C2 Ge2 Pb1 Sn1 in Imm2, orthorhombic, superlattice with 1/1 periodicity; MS-B86bl (remark: doubtful: the cells may differ in a second way, such as a distortion that only some of them made, so their differences needn't come from the stated change); density of states N(E) averaged over approximately E_F ± 0.4 eV: 0.260 states/eV per atom
Ir2 Ta1 in Cmmm, orthorhombic; SG4; density of states N(E) averaged over approximately E_F ± 0.4 eV: 0.499 states/eV per atom
E-phase TiNiSi; r²SCAN+rVV10; density of states N(E) averaged over approximately E_F ± 0.4 eV: 0.467 states/eV per atom
Ti2Pt3 in Cmcm; DFT-r2SCAN; density of states N(E) averaged over approximately E_F ± 0.4 eV: 0.602 states/eV per atom